1. tetragonal YC2 (space group I4/mmm): DFT-LDA average DOS within approximately ±0.2 eV of the Fermi level 0.260 states/eV per atom, average Fermi velocity 9.460 10⁵ m/s
2. WRu (space group P-6m2): DFT-LDA average DOS within approximately ±0.2 eV of the Fermi level 0.776 states/eV per atom, average Fermi velocity 5.299 10⁵ m/s
3. cobalt monoboride (space group Pnma): r2SCAN meta-GGA (remark: doubtful) average DOS within approximately ±0.2 eV of the Fermi level 0.195 states/eV per atom
4. TaWSe<sub>4</sub>, two-dimensional (2D) nanosheet, biaxial in-plane strain ε = +1.5%: DFT (PBEsol) average DOS within approximately ±0.2 eV of the Fermi level 0.511 states/eV per atom, strain energy 5.508 meV atom⁻¹, average in-plane stress (tensile positive) 1.929 N/m
5. Eu<sub>6</sub>AgIn (space group P-6m2): r2SCAN meta-GGA (remark: doubtful) average DOS within approximately ±0.2 eV of the Fermi level 0.844 states/eV per atom, degree of spin polarisation around E<sub>F</sub> 42.42 %
6. tetragonal CrB (space group I41/amd), +6.75% shear strain between [110] and [001]: vdW-DF-C09 average DOS within approximately ±0.2 eV of the Fermi level 0.544 states/eV per atom
7. HfZrW2Mo2 (space group Imm2): MS2 average DOS within approximately ±0.2 eV of the Fermi level 0.477 states/eV per atom
8. WC-type molybdenum mononitride, +2.4% biaxial strain parallel to (0001): r2SCAN meta-GGA average DOS within approximately ±0.2 eV of the Fermi level 0.555 states/eV per atom, average Fermi velocity 6.116 10⁵ m/s, strain energy 23.11 meV atom⁻¹, mean in-plane stress (negative in compression) 15.08 GPa
9. FeMn<sub>2</sub>CSi (space group P4/mmm): DFT-LDA average DOS within approximately ±0.2 eV of the Fermi level 0.913 states/eV per atom, degree of spin polarisation around E<sub>F</sub> -49.19 %, largest on-site spin moment 0.846 Bohr magnetons
10. Pt3SSe5 (space group P3m1), +1.5% biaxial strain in the (0001) plane: LDA+SOC average DOS within approximately ±0.2 eV of the Fermi level 0.233 states/eV per atom
11. C15 NaPt<sub>2</sub>: vdW-DF (remark: doubtful) average DOS within approximately ±0.2 eV of the Fermi level 0.413 states/eV per atom
12. copper(II) oxide (space group P4<sub>2</sub>/mmc): WC average DOS within approximately ±0.2 eV of the Fermi level 0.533 states/eV per atom, average Fermi velocity 3.108 10⁵ m/s
13. Hf<sub>3</sub>Zr<sub>2</sub>CN<sub>4</sub> (space group Immm), +3.6% biaxial strain in (001), no Poisson relaxation: DFT (PBEsol) average DOS within approximately ±0.2 eV of the Fermi level 0.304 states/eV per atom, strain energy 56.69 meV atom⁻¹, mean in-plane stress (negative in compression) 20.05 GPa
14. MoAsI (space group R3m), +2% uniaxial strain along [1-100]: PBE+D3(BJ) average DOS within approximately ±0.2 eV of the Fermi level 0.243 states/eV per atom, average Fermi velocity 3.472 10⁵ m/s, strain energy 3.260 meV atom⁻¹, tension-positive uniaxial stress 2.492 GPa
15. FePtNi (space group P3m1): optB86b-vdW average DOS within approximately ±0.2 eV of the Fermi level 0.895 states/eV per atom, average Fermi velocity 3.898 10⁵ m/s, degree of spin polarisation around E<sub>F</sub> -58.84 %, largest on-site spin moment 2.785 Bohr magnetons
16. Ni<sub>2</sub>AgInSb (space group P3m1): DFT (PBEsol) average DOS within approximately ±0.2 eV of the Fermi level 0.357 states/eV per atom
17. LuIn<sub>3</sub> (space group Pm-3m): rev-vdW-DF2 (remark: doubtful) average DOS within approximately ±0.2 eV of the Fermi level 0.410 states/eV per atom
18. Zr<sub>5</sub>Te<sub>2</sub>Se<sub>2</sub> (space group C2/m), +2% biaxial strain parallel to (100): DFT-LDA average DOS within approximately ±0.2 eV of the Fermi level 0.580 states/eV per atom, strain energy 6.342 meV atom⁻¹, mean in-plane stress (negative in compression) 2.286 GPa
19. Ti2SiGe (space group P2/m), -3.6% uniaxial strain along [100]: DFT (PBE) average DOS within approximately ±0.2 eV of the Fermi level 0.556 states/eV per atom, strain energy 9.094 meV atom⁻¹, tension-positive uniaxial stress -5.736 GPa
20. CdBi5 (space group P-62m), at 6 GPa: DFT (PBE) (remark: doubtful) average DOS within approximately ±0.2 eV of the Fermi level 0.547 states/eV per atom
21. CaAl<sub>2</sub> (space group I4/mmm), fixed CaMg<sub>2</sub> cell: DFT (PBE) average DOS within approximately ±0.2 eV of the Fermi level 0.489 states/eV per atom
22. Ta<sub>2</sub>Nb<sub>2</sub>CN<sub>3</sub> (space group P3m1): SCAN average DOS within approximately ±0.2 eV of the Fermi level 0.249 states/eV per atom
23. Mn<sub>2</sub>IrCoGe<sub>2</sub> (space group P-6m2), -2% biaxial strain parallel to (0001): DFT (PBEsol) average DOS within approximately ±0.2 eV of the Fermi level 0.725 states/eV per atom, degree of spin polarisation around E<sub>F</sub> -3.88 %, largest on-site spin moment 2.567 Bohr magnetons, strain energy 15.88 meV atom⁻¹, mean in-plane stress (negative in compression) -10.40 GPa
24. HfReS2Se2 (space group P-6m2): r2SCAN meta-GGA average DOS within approximately ±0.2 eV of the Fermi level 0.401 states/eV per atom